First-principles data

Within HSE06, a (010)-oriented surface of monoclinic barium gallium tin antimonide (BaGaSnSb3) [P21/m, #11] (film 9.0 angstroms in thickness) (remark: doubtful: the gap is so narrow that the bands may be crossed or inverted) is found to have a calculated energy gap of 0.1 eV.